Calculated properties

| Compound | Symmetry | Theory | Result |
|---|---|---|---|
| Rb2NaAgBr4 | Imma | HSE06 | theoretical band gap 3.95 eV |
| Sr2ZrVO6 | P-1 | r2SCAN+U | electron mass (along a) 0.70 m_e; electron mass (at 14° from [11−1]) 8.0 m_e |
| tantalum oxytribromide | C2/m | HSE06 | theoretical least direct gap 3.42 eV; theoretical band gap with spin-orbit coupling 3.27 eV; theoretical least direct gap with spin-orbit coupling 3.27 eV |
| Y2Mg3Cu | P63/mmc | r2SCAN | formation energy -0.07 eV/atom |
| UVF6 | Fm-3m | r2SCAN+U shifted to the HSE06 gap | direct absorption at 589 nm 3.9 per μm; efficiency of an ideal solar cell 0.5 μm thick by direct absorption 16.0 % |
| Ca6Mg5Ga | Immm | r2SCAN | reflectance (450 nm) 58 %; reflectance (550 nm) 63 %; reflectance (633 nm) 60 %; reflectance (650 nm) 60 % |
| GdVB4 | Pbam | r2SCAN | site moments (Gd) 6.96 μB; site moments (V) -0.10 μB |
| BaRhZn3 | C2/m | r2SCAN | colour CIELAB (L*) 80; colour CIELAB (a*) -1; colour CIELAB (b*) 3; colour CIELAB (C*) 3 |
| Sc3In2Al | P4/mmm | r2SCAN | resistivity times mean free path along worst axis 30.2 ×10⁻¹⁶ Ω m² |
| SrScAu | P4/nmm | r2SCAN | electrons per atom (filled shells, Sc 3d) 1.9; band centre from the Fermi level (filled shells, Sc 3d) -1.65 eV; electrons per atom (filled shells, Au 5d) 9.6; band centre from the Fermi level (filled shells, Au 5d) -5.07 eV |
| ordered Mg0.125Zn0.875Se | F-43m | r2SCAN shifted to the HSE06 gap | refractive index at long wavelengths 2.41; electronic permittivity 5.82; refractive index at 589 nm 2.57; onset of direct absorption at 1 per μm 2.51 eV; theoretical onset above band gap 0.02 eV; onset of direct absorption at 10 per μm 3.72 eV |
| sodium persulfate | P-1 | r2SCAN | mean Bader basin volume (Na) 8.9 Å³; mean Bader basin volume (S) 3.6 Å³; mean Bader basin volume (O) 16.0 Å³ |